Task: estimate the rev-vdW-DF2 result for ScYAl4N6 in Cm, monoclinic.
Answer: electron effective mass m* 0.80 m_e

Task: estimate the DFT-PBEsol result for LaBiAl2O6 in P4_2/mcm, tetragonal.
Answer: electron effective mass m* 0.45 m_e

Task: estimate the r2SCAN+rVV10 result for Zr2Si (dizirconium silicide) in R-3m, rhombohedral.
Answer: density of states N(E) averaged over approximately EF ± 0.2 eV 0.398 states/eV per atom and mean Fermi velocity ⟨vF⟩ 2.964 10⁵ m/s

Q: What does DFT-PBEsol give for an isolated sheet of SnSb2Te4?
A: The average nearest-neighbor distance is 3.039 Å, the separation of the outermost nuclei along the surface normal is 11.02 Å, the unit-cell parameter a is 4.291 Å and the ⟨d⟩ from the Sn site to its 6 NNs is 3.116 Å.